Formula & Symmetry & Case & Functional & Remark & Result \\
\hline
OH on Sb's site in free-standing monolayer antimonene (buckled honeycomb) & - & - & rev-vdW-DF2 & depends on the cell's size; not checked against measurements & formation energy when neutral (from O2 gas, H2 gas and solid Sb) -1.23 eV; E_f^neutral (μ_Sb from the monolayer, other species from the elements) -1.03 eV \\
NTi2 & P4_2/mnm & Zn diffusion via vacancies, on Ti's site, paired with a vacancy of Ti & RPBE on r²SCAN geometries & not checked against measurements & vacancy–solute binding energy, positive for attraction 0.26 eV \\